Simulation summary

At the DFT-r2SCAN level, the (012) surface of Ni2Si [Pnma] (no spin) shows a surface energy of 2.1 J m-2. At the DFT-r2SCAN level, ordered CaHf$_{0.5}$Zr$_{0.5}$Sb [P$\bar{4}$m2] shows a V/N of 26 Å³ per atom. At the DFT-PBE level, ScRe [P4/nmm] shows a D$_{calc}$ of 9.83 g/cm³, an energy relative to competing phases of 127 meV per atom, an E$_{coh}$ per atom of 6.11 eV atom⁻¹ and a D(E$_{F}$) of 0.65 per eV per atom. According to DFT-HSE06, Rb2SnTeO6 [P-1] has a calculated electronic band gap of 3.8 eV.